DFT results

Calculations on η2-CuAl with r2SCAN yield a calculated band gap of 0.0 eV. When CuAl (C2/m) is measured, the band gap is 0 eV (metallic, no gap).

Calculations on tetragonal MgF₂ (110) deposited on cubic LiAlGe (110) with r2SCAN+rVV10 with HSE06 band edges yield a valence offset (film less substrate) of -7.56 eV and a conduction offset (film less substrate) of 1.75 eV.

With r2SCAN+rVV10, we obtain for tetragonal Ba₄As₂O (001) covered by tetragonal BaO₂ (001) a work of separation of 0.482 J/m², a shortest distance across of 2.94 Å and an interface dipole of -0.136 eV.

Calculations on SO₂F₂ (P4₁2₁2) with an optimally tuned hybrid (PBE-based) yield a calculated excess of the least direct gap over the band gap, by the optimally tuned hybrid of 0.03 eV, a tuned share of exact exchange at short range of 42.9 % and a spread of the Wannier function that it's tuned on of 1.88 Å².